Calculated properties

[r²SCAN+rVV10] Hg2CdZnS4 in I-4: mass density = 6.19 g/cm³, formation energy with respect to competing phases = 28 meV/atom, cohesive energy = 2.63 eV/atom
[r²SCAN+rVV10] LiSc2Po2Te2 in #164: mass density = 6.30 g/cm³, cohesive energy = 3.95 eV/atom, N(EF) = 0.308 per eV per atom
[r2SCAN meta-GGA] NaCuNb2O6 in #12: mass density = 4.45 g/cm³, formation energy with respect to competing phases = 37 meV/atom, cohesive energy = 5.92 eV/atom
[r2SCAN meta-GGA] Fe2AsP in P21/m: mass density = 7.15 g/cm³, formation energy with respect to competing phases = 31 meV/atom, cohesive energy = 4.15 eV/atom, N(EF) = 0.10 per eV per atom
[r²SCAN+rVV10] elpasolite Cs2NaLaCl6 in #225: mass density = 3.30 g/cm³, formation energy with respect to competing phases = 17 meV/atom, cohesive energy = 3.99 eV/atom; vs experimental value: Cs2NaLaCl6 (elpasolite, Fm-3m): density 3.26 g/cm³ (single crystal, Ce-doped)
[r²SCAN+rVV10] 12R-PbI2 in R-3m: mass density = 6.01 g/cm³, formation energy with respect to competing phases = -732 meV/atom, cohesive energy = 2.74 eV/atom; vs experimental value: PbI2 (2H, P-3m1): density 6.16 g/cm³; PbI2 (P-3m1): cohesive energy 1.97 eV per atom
[r²SCAN+rVV10] NbSiAs in #129: mass density = 6.74 g/cm³, formation energy with respect to competing phases = -74 meV/atom, cohesive energy = 5.56 eV/atom, N(EF) = 0.18 per eV per atom
[r2SCAN meta-GGA] Sm2O2(SO4) in #15: mass density = 6.32 g/cm³, formation energy with respect to competing phases = -100 meV/atom; vs experimental value: density 6.5 g/cm³ (directly measured, not X-ray density)
[GGA-PBE] PaOs3 in Pm-3m: mass density = 19.70 g/cm³, formation energy with respect to competing phases = 102 meV/atom, cohesive energy = 8.17 eV/atom, N(EF) = 1.08 per eV per atom
[r2SCAN meta-GGA] NpAu2In in #225: mass density = 14.01 g/cm³, cohesive energy = 4.00 eV/atom, N(EF) = 0.48 per eV per atom
[GGA-PBEsol] BaSr2TiO5 in #123: mass density = 5.39 g/cm³
[GGA-PBE] LaCu in Pm-3m: mass density = 6.84 g/cm³, formation energy with respect to competing phases = 50 meV/atom, cohesive energy = 4.01 eV/atom, N(EF) = 0.93 per eV per atom
[GGA-PBE] BaLaRh4 in #216: mass density = 9.66 g/cm³, formation energy with respect to competing phases = 0 meV/atom, cohesive energy = 5.23 eV/atom, N(EF) = 0.94 per eV per atom
[r²SCAN+rVV10] TiO2 in #137: mass density = 4.55 g/cm³, formation energy with respect to competing phases = 109 meV/atom, cohesive energy = 6.81 eV/atom; vs experimental value: TiO2 (rutile, P42/mnm): density 4.25 g/cm³ (synthetic); TiO2 (tetragonal): cohesive energy 1905 kJ/mol (atomization energy at 0 K)
[r2SCAN meta-GGA] ScGa2AlO6 in R3: mass density = 5.20 g/cm³, formation energy with respect to competing phases = 55 meV/atom, cohesive energy = 5.79 eV/atom
[r²SCAN+rVV10] BeZr6I12 in #148: mass density = 5.54 g/cm³, formation energy with respect to competing phases = -46 meV/atom, cohesive energy = 4.06 eV/atom
[r2SCAN meta-GGA] Rh7B3 in #186: mass density = 10.78 g/cm³, formation energy with respect to competing phases = 19 meV/atom, cohesive energy = 5.93 eV/atom, N(EF) = 0.96 per eV per atom; vs experimental value: density 10.823 g/cm³ (X-ray)
[r2SCAN meta-GGA] Nd3ScTi4O14 in #166: mass density = 5.59 g/cm³
[r2SCAN meta-GGA] Ra3CoScO6 in #63: mass density = 7.70 g/cm³, cohesive energy = 5.35 eV/atom
[r2SCAN meta-GGA] cubic Ba2BiSbO6: mass density = 7.36 g/cm³, formation energy with respect to competing phases = 7 meV/atom, cohesive energy = 4.80 eV/atom
[GGA-PBE] CsSn2 in P-3m1: mass density = 4.73 g/cm³, cohesive energy = 2.55 eV/atom, N(EF) = 0.51 per eV per atom
[GGA-PBE] Ni4AuIn in F-43m: mass density = 11.20 g/cm³, formation energy with respect to competing phases = 71 meV/atom, cohesive energy = 4.07 eV/atom, N(EF) = 1.09 per eV per atom
[r2SCAN meta-GGA] Ni4GeSi in #62: mass density = 8.11 g/cm³, formation energy with respect to competing phases = 9 meV/atom, cohesive energy = 4.92 eV/atom, N(EF) = 0.23 per eV per atom
[r2SCAN meta-GGA] PuNiAl in P-62m: mass density = 10.27 g/cm³, formation energy with respect to competing phases = 17 meV/atom, cohesive energy = 4.30 eV/atom, N(EF) = 0.79 per eV per atom